First-principles data

Crystal	Symmetry	System	Functional	Remark	Result
gaseous SnF(OH)3	-	name: fluorotrihydroxotin	binary-encounter-Bethe (BEB) theory on Hartree-Fock orbitals with an ωB97M-V threshold	this method missed its lab check	peak electron-impact TICS 8.78 Å²
an N vacancy near the interface of SiO2 on GaN(1-100)	-	1.7 Å into the GaN from interface 1, at a site bonded to 4 Ga	HSE06	one site in one model; one charge is only metastable; includes a wider rearrangement of the stack; this method missed its lab check	thermodynamic charge-state transition energy (-1/-2) from the valence band top of GaN 4.27 eV; trap level (-1/-2) below EC of GaN -1.05 eV; -1/-2 CTL referenced to the VBM of amorphous SiO2 5.16 eV; trap depth below the conduction band of amorphous SiO2, -1/-2 transition 2.31 eV
amorphous InGaZnO_x (In/Ga/Zn molar ratio 1/1/2)	-	O atom (of those within 4 Å) whose 1s level changes most at an O vacancy holding one H (charge +1)	HSE06 on r2SCAN geometries	such values missed their lab check; a learned potential made the glass; some sites include a lasting rearrangement of the glass	site-averaged magnitude of C_Q for ¹⁷O coordinated to 1 In and 2 Ga (3 sites) 5.80 MHz; ¹⁷O NQCC magnitude abs(C_Q), averaged over the 5 sites where it is bonded to 1 In, 1 Ga and 2 Zn 2.90 MHz
In dangling bond with two As and one O back bonds near the interface between Al2O3 and In-terminated InAs(001)	-	0.7 Å into the InAs from interface 2, the lower cation-terminated (001) face of InAs against Al2O3, total charge 0, reaction: In• + H2O → In-OH + H	r²SCAN	one path at one site in one model; the released atom ends up bonded, not free; the products have a lower arrangement; not checked against measurements	barrier height for the reverse reaction 0.08 eV
ScAl	Pm-3m, #221	unsupported Ø 0.76 nm nanowire with [100] axial orientation, made, 8 atoms per repeat, as Al4Sc4	r²SCAN	magnetic here, unlike the bulk, perhaps spuriously	mean change in bond length after relaxation, relative to the as-cut structure -0.7 %; max. NW cross-sectional width (nucleus to nucleus) 6.0 Å
alpha-aluminium oxide	R-3c, #167	C dopant on an Al site next to a C dopant on an Al site, charge +3, spin 1/2, about C1 symmetry, nucleus: Al with 5 O at 1.82 to 1.99 Å, 1.99 Å from the atom with the most spin	r2SCAN on HSE06 geometries	-	aluminum-27 nuclear quadrupole coupling eQV_zz/h 7.65 MHz; spin density integrated over the atom's Voronoi cell -0.006 electrons
aqueous cleavage of the Si-C bond of SiF3-C≡CH (a cluster model of a low-k film, as made or after a plasma) by water	-	3 further explicit waters, in pure water, associative path	DLPNO-CCSD(T)/CBS//B3LYP-D4 plus ωB97M-V/SMD solvation	this method missed its lab check; the change with temperature is unreliable	log10(k_Eyring/s⁻¹) per bond at 80 °C in pure water -2.2; log10(k_Eyring/s⁻¹) per bond at 160 °C in pure water -0.8
Ga/Al(111) (single adatom)	-	-	PBEsol	the same calculation in r2SCAN+rVV10 missed its lab check on barriers	hopping barrier along the easiest diffusion direction 0.047 eV
rhodium monosilicide	Pnma, #62	phosphorus trapped by the rhodium vacancy	RPBE on rescaled r2SCAN geometries	not checked against measurements; the lowest interstitial has a host atom off its site, which may take a high barrier to reach; in the undisturbed crystal it would dissolve less, bind to vacancies more strongly and perhaps move faster	common logarithm of the vacancy content per matrix atom that puts half of the P in P–vacancy complexes at 100 °C -31.8; common logarithm of the vacancy content per matrix atom that puts half of the P in P–vacancy complexes at 400 °C -17.6; common logarithm of the vacancy content per matrix atom that puts half of the P in P–vacancy complexes at 800 °C -11.1
amorphous HfO2 film on amorphous SiO2	-	O atom (bonded to 3 Hf at 1.99 to 2.14 Å; 2.2 Å from the defect's centre; 5.0 Å into the amorphous HfO2 from the other interface) at interstitial H (charge -1; 5.2 Å into the amorphous HfO2 from the interface) in a stack	HSE06	one small model of the interface; includes a wider rearrangement of the stack	IAO atomic charge of oxygen in the electronic ground state -0.75 e
titanium monosilicide	Pnma, #62	S interstitial migration	PBEsol on rescaled r2SCAN geometries	not checked against measurements	migration energy for three-dimensional diffusion excluding zero-point energy 2.30 eV; Em for 3D diffusion (incl. r2SCAN ZPE) 2.28 eV
reaction SiHCl3* → SiHCl2* + Cl* on Si-terminated IrSi(011) (axes b < a < c) precovered with 7.6 Si per nm²	-	1.57 nm² cell	RPBE//rev-vdW-DF2	the saddle is mainly another motion than the bond's breaking	saddle-point energy with respect to the gaseous reactant 0.80 eV
amorphous Ga2O3	-	O atom (bonded to 3 Ga at 1.81 to 2.05 Å) (the higher in coupling of 2 such), defect-free, quenched sample 8	r²SCAN	such values missed their lab check; a learned potential made the glass	¹⁷O quadrupolar coupling constant C_Q 5.37 MHz; electric field gradient asymmetry parameter 0.37
HfZrO4	P21	Bi on Hf's site, an ordered alloy	DD-RSH-CAM	this method missed its lab check	most positive stable charge state 1 e; q_min (lowest stable charge state) -1 e
Ga vacancy near the interface between Al2SiO5 and GaN(0001)	-	6.1 Å into the GaN from interface 1, the Ga face, (0001), of GaN against Al2SiO5, at a site bonded to 4 N	HSE06	one site in one model; this method missed its lab check	effective U for charge state -1 0.43 eV; effective U for charge state -2 0.42 eV
monoclinic P21/c Hf0.5Zr0.5O2 with 12.5% cation-site Gd doping and 3.12% of O sites vacant for charge compensation	-	clamped to the polar phase's (001) plane at -2% biaxial strain, in its own lowest orientation, one quasi-random Hf14Zr14Gd4O62 cell	LDA	not checked against measurements	energy relative to the polar orthorhombic Pca2_1 film 5.8 meV per formula unit
SiO2(101) (α-cristobalite, 4.9 single silanols/nm²)	-	reaction O-Al(OH)(OiPr)* + H2O → O-Al(OH)2* + iPrOH (co-reactant's ligand exchange; following O-H* + AlMe2(OiPr) → O-AlMe(OiPr)* + CH4 and then O-AlMe(OiPr)* + H2O → O-Al(OH)(OiPr)* + CH4; the grafted Al is bonded to one O and one OH of the surface), 1.63 nm² cell	HSE06-D3(BJ)//r2SCAN+rVV10 with a CCSD(T) cluster correction	not checked against measurements	E(pre-reaction complex) − E(surface) − E(gas-phase reactant) -0.88 eV; reaction energy after byproduct desorption, relative to the separated reactants 0.19 eV; E(adsorbed products before desorption) − E(separated reactants) -0.69 eV; desorption energy of the gas-phase product 0.88 eV
the transition state of the gas-phase protolysis SiBr3OCH3 + CH3OH → SiBr2(OCH3)2 + HBr	-	singlet path	ωB97X-D3(BJ)	-	H···Br separation in the nascent bond 1.96 Å; Mayer bond order between the bond-forming H and Br atoms 0.28
CH2C(OH)CHCO* dissociation to CH2C(O)CHCO* + H* at the (100) surface of rhodium	-	-	rev-vdW-DF2	this method missed its lab check	energy barrier for the surface reaction from the adsorbed initial state 0.46 eV; saddle-point energy with respect to the gaseous reactant -3.02 eV
gaseous Mn(iPr-amd)2⁺	-	quintet, cation of: bis(N,N'-diisopropylacetamidinato)manganese	ωB97X-D3(BJ)	-	zero-point energy 13.441 eV
reaction H2* → 2 H* on Ni-terminated δ-Ni2Si(100) (axes b < a < c) precovered with 5.7 Cl per nm²	-	1.05 nm² cell	harmonic transition-state theory on RPBE//rev-vdW-DF2	the barrier may be too high, as the path starts above the reactants' lowest state	log10 k_fwd (s⁻¹) at 200 °C 8.7; log10 k_fwd (s⁻¹) at 300 °C 9.4; log10 k_fwd (s⁻¹) at 400 °C 9.9; base-10 logarithm of the per-site reverse rate constant in s⁻¹ at 300 °C and unit coverages 9.2; log10(reaction probability per collision from the gas) at 300 °C, site blocking by the layer ignored -3.2
gaseous SnCl2(NEt2)	-	name: dichloro(diethylamido)tin	G0W0@ωB97X-D3(BJ)//ωB97X-D3(BJ)	not checked against measurements	EB of occupied level 1 (numbered from the HOMO, degenerate levels grouped) 8.8 eV; EB of occupied level 2 (numbered from the HOMO, degenerate levels grouped) 10.4 eV; EB of occupied level 3 (numbered from the HOMO, degenerate levels grouped) 10.4 eV; EB of occupied level 4 (numbered from the HOMO, degenerate levels grouped) 10.7 eV; EB of occupied level 5 (numbered from the HOMO, degenerate levels grouped) 11.2 eV; EB of occupied level 6 (numbered from the HOMO, degenerate levels grouped) 11.2 eV
zinc-blende CdS	F-43m	interstitial Fe	r²SCAN	-	dNN(Fe–S) at q = +3 2.32 Å; dNN(Fe–S) at q = +2 2.39 Å; dNN(Fe–S) at q = +1 2.25 Å
the aqueous oxidation of the Si-H bond of SiF3-H by H2O2 with F⁻	-	3 further explicit waters, etchant at 1 mol/L, its parts already together, multistep oxidation	DLPNO-CCSD(T)/CBS//B3LYP-D4 plus ωB97M-V/SMD solvation	this method missed its lab check	ΔG_TS4 relative to infinitely separated reactants (Si-F made, H transferred), 25 °C 31.0 kJ/mol; ΔG for forming the fourth intermediate, an adduct, from the isolated reactants at 25 °C 25.3 kJ/mol; Gibbs energy of the fifth transition state relative to the separated reactants (H-O forms, Si-H breaks and O-O breaks, 25 °C) 47.3 kJ/mol; ΔG of the product complex vs. separated reactants (25 °C) -495.4 kJ/mol